Simulation summary

At the r2SCAN+rVV10 level, the band of the bend of SiH bonded to three Si (6 modes per cell) beside the reacting site before the step SiHCl3(g) → SiCl3* + H* (at two bonded surface atoms (bare Si and bare Si)) on otherwise H-saturated Si(110) surface (computational cell 1.3 nm² in area) (remark: not checked against measurements) shows a surface-normal component of the infrared intensity per cell of 3.7 km/mol.
According to PBEsol, the band of the antisymmetric Si-O stretch of O bonded to C and Si (mixed with the O-C stretch of CH3 bonded to O; one mode per cell) at the reacting site after the step O-H* + Si(nPr)(OMe)3 → O-Si(OMe)3* + C3H8 on a-SiO<sub>2</sub> (4.1 OH/nm²) (computational cell 1.5 nm² in area) (remark: not checked against measurements; one small patch, and a learned potential made the glass; the product may have lower forms; rough, from few k-points) has an infrared band strength per cell, summed over the two in-plane axes of 3.4 km/mol.
At the r2SCAN+rVV10 level, the band of the scissor of AsH2 bonded to Ge (one mode per cell) at the reacting site after the step AsH3(g) + H* → AsH2* + H2(g) (at a surface Ge atom) on H-covered Ge(111) (1.2 nm² cell) (remark: not checked against measurements; the product may have lower forms) shows a surface-normal component of the infrared intensity per cell of 1.0 km/mol.
At the PBEsol level, the band of the O-H stretch of OH bonded to two Zn (mixed with the O-H stretch of OH bonded to Ga and In; one mode per cell) at the reacting site after the step O-H* + O-SiH3* → (O)2SiH2* + H2 (earlier: SiH3(NiPr2) binds at O-H and loses NiPr2 as HNiPr2) on a-InGaZnO<sub>4</sub> (6.9 OH/nm²) (computational cell 1.2 nm² in area) (remark: not checked against measurements; one small patch, and a learned potential made the glass; the product may have lower forms; rough, from few k-points) shows an infrared band strength per cell, summed over the two in-plane axes of 100 km/mol.